- SiO2 (amorphous, Si-CH3 coverage 4.1 nm⁻²), surface O atom (bonded to Si; 4.1 Å below the adsorbate-free surface's top heavy atom) beside intact adsorbed OH, coverage 0.69 per nm²: r2SCAN on r2SCAN+rVV10 geometries (remark: one small patch, and a learned potential made the glass; at best metastable, as a reacted form is lower; a bond of the surface opens) Bader charge of O (ground state) -0.85 e, local spin moment of O (ground state) 0.72 μB
- monoclinic O2Zr, pair made of Nb replacing Zr and Cl replacing O, charge -2, on the O site with 3 Zr at 2.05 to 2.16 Å: r²SCAN Bader charge of O (mean over 2 atoms 2.1 Å from the defect's centre) -1.26 e, Bader charge of O (one atom 2.5 Å from the defect's centre) -1.36 e, Bader charge of O (one atom 2.6 Å from the defect's centre) -1.31 e, Bader charge of O (one atom 2.8 Å from the defect's centre) -1.36 e, Bader charge of Zr (one atom 2.9 Å from the defect's centre) 2.60 e, Bader charge of O (one atom 3.3 Å from the defect's centre) -1.36 e
- hydroxyl-covered m-HfO2(-111) with terminal OH at 2.3/nm², bridging OH at 2.3/nm² and H2O at 2.3/nm², surface O atom (bonded to 3 Hf, and to Ti of the adsorbate; 1.5 Å below the adsorbate-free surface's top heavy atom) beside the adsorbed product of the step O-H* + Ti(OiPr)4 → O-Ti(OiPr)3* + iPrOH, coverage 0.76 per nm²: r2SCAN on r2SCAN+rVV10 geometries (remark: the product may have lower forms) Bader charge of O (ground state) -1.34 e, Bader charge of O (with the core hole, counting its charge) -0.83 e
- clean (0001) surface of hexagonal La2O3, O atom (bonded to Ru, and to La of the surface; one of 3 alike) of intact adsorbed RuO4, coverage 0.83 per nm²: r2SCAN on r2SCAN+rVV10 geometries Bader charge of O (ground state) -0.69 e